Formula  System  Theory  Remark  Result
free-standing (111) slab of polar orthorhombic (Pca21) HfO2 with 5 cation layers  polar axis c, with 1 × (OH⁻ added on the positive face and H⁺ added on the negative face) per 45 Å² cell  r²SCAN+rVV10  not checked against measurements; sensitive to the arrangement of H; the k-mesh can miss a band edge  ionization energy I at the face with positive polarization charge 6.51 eV; ionisation potential at the negatively polarised face 6.02 eV; EA of the positively polarized surface 2.06 eV; electron affinity (EA) on the face with negative polarisation charge 1.57 eV; computed band gap Eg (counting any surface states) 4.45 eV
free-standing (100) slab of polar orthorhombic (Pca21) ZrO2 with 8 cation layers  polar axis c, bare  HSE06 on r²SCAN+rVV10 geometries  this method missed its lab check; the k-mesh can miss a band edge  ionisation energy I from bulk Ev (mean of top and bottom faces) 8.55 eV
isolated slab with 8 metal-atom layers built from bulk P21/c Hf0.5Zr0.5O2 in the (011) orientation  Hf and Zr in alternate planes, with 1 H2O taken up on each face per 38 Å² cell  r²SCAN+rVV10  the same calculation in HSE06 missed its lab check; sensitive to the arrangement of H; the k-mesh can miss a band edge  ionisation energy I from bulk Ev (mean of top and bottom faces) 6.17 eV
unsupported monoclinic θ-Al2O3(001) film (C2/m, 6 cation layers)  indexed on a 11.8 × 2.9 × 5.6 Å cell, 2×1 cell, with 1 × (O added as a peroxide) on each face per 34 Å² cell  one-shot HSE06 on r²SCAN+rVV10 orbitals and geometries  this method missed its lab check; the k-mesh can miss a band edge  ionisation energy I from bulk Ev (mean of top and bottom faces) 8.44 eV